Computed values

* rock-salt LaTe (space group Fm-3m, #225), r2SCAN-optimized geometry: PBEsol + Boltzmann transport with a constant mean free path (remark: the same calculation in r2SCAN missed its lab check; without dispersion, so weakly bound layers or chains may lie too far apart) single-band carrier concentration at 295 K from the absolute value of the mean RH 1.90 ×10²² cm⁻³, μH(295 K) per nm of mean free path 2.33 cm²/Vs
* La2Ni2In (space group Pbam), r2SCAN structure, axes c < a < b: HSE06 + Boltzmann transport with a constant mean free path (remark: the same calculation in r2SCAN missed its lab check; so anisotropic that a polycrystal's value can lie far from the mean) single-band carrier concentration at 295 K from the absolute value of the mean RH 5.56 ×10²² cm⁻³, μH(295 K) per nm of mean free path 0.490 cm²/Vs
* Nb4V2Si5 (space group Ibam, #72), r2SCAN-optimized geometry with lattice parameters c < a < b: PBEsol + Boltzmann transport with a constant mean free path (remark: the same calculation in r2SCAN missed its lab check) single-band carrier concentration at 295 K from the absolute value of the mean RH 2.72 ×10²² cm⁻³, μH(295 K) per nm of mean free path 1.15 cm²/Vs
* Rb3Cu8Se6 (space group C2/m, #12), r2SCAN-optimized geometry with lattice parameters b < c < a: r2SCAN + Boltzmann transport with a constant mean free path (remark: this method missed its lab check; so anisotropic that a polycrystal's value can lie far from the mean) single-band carrier concentration at 295 K from the absolute value of the mean RH 1.02 ×10²² cm⁻³, μH(295 K) per nm of mean free path 1.12 cm²/Vs
* Ba3Pt4Al4 (space group Cmcm, #63), r²SCAN meta-GGA geometry, axes labelled c, a, b from longest to shortest: r2SCAN + SOC + Boltzmann transport with a constant mean free path (remark: the same calculation in r2SCAN missed its lab check) single-band carrier concentration at 295 K from the absolute value of the mean RH 1.90 ×10²² cm⁻³, μH(295 K) per nm of mean free path 0.908 cm²/Vs
* BaAl2Si2 (space group Cmcm, #63), r2SCAN-optimized geometry with lattice parameters a < c < b: PBEsol + Boltzmann transport with a constant mean free path (remark: the same calculation in r2SCAN missed its lab check) single-band carrier concentration at 295 K from the absolute value of the mean RH 0.813 ×10²² cm⁻³, μH(295 K) per nm of mean free path 1.64 cm²/Vs
* Ni2Zn3Ge (space group Fd-3m), r2SCAN structure: r2SCAN + SOC + Boltzmann transport with a constant mean free path (remark: the same calculation in r2SCAN missed its lab check) single-band carrier concentration at 295 K from the absolute value of the mean RH 2.72 ×10²² cm⁻³, μH(295 K) per nm of mean free path 1.73 cm²/Vs
* Y3Tl5 (space group Cmcm, #63), r²SCAN meta-GGA geometry, axes labelled c, a, b from longest to shortest: LAK + Boltzmann transport with a constant mean free path (remark: the same calculation in r2SCAN missed its lab check) single-band carrier concentration at 295 K from the absolute value of the mean RH 2.05 ×10²² cm⁻³, μH(295 K) per nm of mean free path 1.29 cm²/Vs
* ScAuAl (space group P-62c, #190), r2SCAN-optimized geometry: HSE06 + Boltzmann transport with a constant mean free path (remark: the same calculation in r2SCAN missed its lab check; so anisotropic that a polycrystal's value can lie far from the mean) single-band carrier concentration at 295 K from the absolute value of the mean RH 0.489 ×10²² cm⁻³, μH(295 K) per nm of mean free path 4.45 cm²/Vs
* A15 Mo3Os, r2SCAN-optimized geometry: r2SCAN + SOC + Boltzmann transport with a constant mean free path (remark: the same calculation in r2SCAN missed its lab check; the mean Hall coefficient's sign depends on the scattering that is assumed) single-band carrier concentration at 295 K from the absolute value of the mean RH 33.3 ×10²² cm⁻³, μH(295 K) per nm of mean free path 0.203 cm²/Vs
* LuRuGe (space group Pnma, #62), r²SCAN meta-GGA geometry, axes labelled c, a, b from longest to shortest: PBEsol + Boltzmann transport with a constant mean free path (remark: the same calculation in r2SCAN missed its lab check; so anisotropic that a polycrystal's value can lie far from the mean) single-band carrier concentration at 295 K from the absolute value of the mean RH 1.28 ×10²² cm⁻³, μH(295 K) per nm of mean free path 3.29 cm²/Vs
* Zr5Sn4 (space group P6_3/mcm, #193), r2SCAN-optimized geometry: r2SCAN + SOC + Boltzmann transport with a constant mean free path (remark: the same calculation in r2SCAN missed its lab check; so anisotropic that a polycrystal's value can lie far from the mean) single-band carrier concentration at 295 K from the absolute value of the mean RH 1.54 ×10²² cm⁻³, μH(295 K) per nm of mean free path 1.67 cm²/Vs